{"compound": "Cu4TiAgPt4", "space_group": "Pmmm", "method": "HSE06", "DOS near E_F (about ±0.2 eV) [states/eV per atom]": 0.307}
{"compound": "MoCu2", "space_group": "P4/mmm", "method": "MS-B86bl", "DOS near E_F (about ±0.2 eV) [states/eV per atom]": 0.811}
{"compound": "Pd3Ca2Si", "space_group": "R-3m", "method": "HSE06", "DOS near E_F (about ±0.2 eV) [states/eV per atom]": 0.187, "arithmetic mean of the Voigt and Reuss shear moduli [GPa]": 38.05, "Young's modulus (Voigt–Reuss–Hill average) [GPa]": 101.0, "second-order elastic constant C11 [GPa]": 162.3, "second-order elastic constant C12 [GPa]": 61.33, "second-order elastic constant C13 [GPa]": 60.42}
{"compound": "InTiHf3", "space_group": "Imm2", "method": "HSE06", "DOS near E_F (about ±0.2 eV) [states/eV per atom]": 0.616}
{"compound": "LaCaSi2", "space_group": "Pmc2_1", "method": "WC", "DOS near E_F (about ±0.2 eV) [states/eV per atom]": 0.712}
{"compound": "ordered Hf0.5Zr0.5Ni2", "space_group": "F-43m", "method": "HSEsol", "DOS near E_F (about ±0.2 eV) [states/eV per atom]": 0.467}
{"compound": "ScCdSe2", "space_group": "R-3m", "method": "HISS", "DOS near E_F (about ±0.2 eV) [states/eV per atom]": 0.575, "Fermi velocity averaged over the Fermi surface [10⁵ m/s]": 3.676}
{"compound": "CuGePS", "space_group": "R3m", "system": "+1.12% shear strain between [1-100] and [11-20]", "method": "r²SCAN+rVV10", "DOS near E_F (about ±0.2 eV) [states/eV per atom]": 0.042}
{"compound": "ordered Mo1.5W0.5N", "space_group": "Pmm2", "system": "+2% uniaxial deformation along [001]", "method": "HSE06", "DOS near E_F (about ±0.2 eV) [states/eV per atom]": 0.286, "strain energy [meV per atom]": 6.988, "longitudinal stress in uniaxial tension (+) or compression (−) [GPa]": 9.312}
{"compound": "AuBaGe", "space_group": "P6_3/mmc", "method": "HSE06", "DOS near E_F (about ±0.2 eV) [states/eV per atom]": 0.735}
{"compound": "ZnPdPtHf", "space_group": "I-4m2", "method": "optB88-vdW", "DOS near E_F (about ±0.2 eV) [states/eV per atom]": 0.388, "Fermi velocity averaged over the Fermi surface [10⁵ m/s]": 3.047}
{"compound": "TaAgCo2", "space_group": "P4/mmm", "system": "on the lattice of TaAgAl2", "method": "GGA-PBEsol", "DOS near E_F (about ±0.2 eV) [states/eV per atom]": 1.047, "Fermi velocity averaged over the Fermi surface [10⁵ m/s]": 3.582, "Drude plasma energy ħω_p averaged over directions [eV]": 5.369, "Drude ħω_p (ab-plane component) [eV]": 5.860, "c-axis Drude plasma frequency [eV]": 4.218, "ρ_0λ averaged over transport directions [10⁻¹⁶ Ω m²]": 7.755}
{"compound": "PdMg2Sr", "space_group": "R3m", "method": "r²SCAN+SOC", "DOS near E_F (about ±0.2 eV) [states/eV per atom]": 0.570, "Fermi velocity averaged over the Fermi surface [10⁵ m/s]": 6.112}
{"compound": "MoHfSi", "space_group": "Ima2", "method": "OFR2", "DOS near E_F (about ±0.2 eV) [states/eV per atom]": 0.558}
{"compound": "SnZnPb2Te4", "space_group": "P4mm", "method": "r²SCAN", "DOS near E_F (about ±0.2 eV) [states/eV per atom]": 0.091}
{"compound": "TiTaWMo", "space_group": "Pm", "method": "HSE12s", "DOS near E_F (about ±0.2 eV) [states/eV per atom]": 0.766, "Fermi velocity averaged over the Fermi surface [10⁵ m/s]": 4.505}